Computed values

Within hybrid DFT (HSE06), the near-interface C_Si centre for SiO2 on the polar faces of 4H-SiC, interface model 3 (Si-face 4H-SiC (0001) with SiO2, interface 1, site 0.8 Å inside the 4H-SiC bonded to 3 C atoms and 1 O atoms) (remark: one site in one model; shallow levels aren't counted; its rebonding leaves an atom further out short of a bond) is found to have a trap charge state in equilibrium with E_F at E_v of 4H-SiC of 2 e and a lowest-formation-energy charge state at the 4H-SiC conduction band minimum of -2 e.